{"formula": "Mg₂SiO₄(100) (Pnma)/TiO₂(100) (P4₂/mnm) interface", "xc": "r²SCAN+rVV10 with HSE06 band edges", "Ev(Mg₂SiO₄) - Ev(TiO₂) [eV]": -0.766, "Ec(Mg₂SiO₄) - Ec(TiO₂) [eV]": 2.64}
{"formula": "Im-3m Li(111) on P6/mmm LaGa2(0001)", "xc": "r²SCAN+rVV10", "work of separation per unit area [J/m²]": 2.16, "smallest cross-interface atomic separation [angstrom]": 2.63, "Φ(Li) − Φ(LaGa₂) [eV]": -1.42}
{"formula": "Ba₃P₂O₈(0001) (R3̄m) on top of BaTiO₃(100) (P4mm)", "xc": "r²SCAN+rVV10", "work of separation per unit area [J/m²]": 0.723, "smallest cross-interface atomic separation [angstrom]": 2.09, "interface dipole [eV]": -2.94}
{"formula": "SrNb₄O₆(001) (P4/mmm) on top of Ru(101̄0) (P6₃/mmc)", "xc": "r²SCAN+rVV10", "work of separation per unit area [J/m²]": 2.60, "smallest cross-interface atomic separation [angstrom]": 2.20, "Φ(SrNb₄O₆) − Φ(Ru) [eV]": -1.85}